First-principles data

[r2SCAN] MgB2C2 (Pnnm): calculated maximum gap around the Fermi energy = 1.583 eV, calculated E_gap (HOMO-LUMO) = 1.583 eV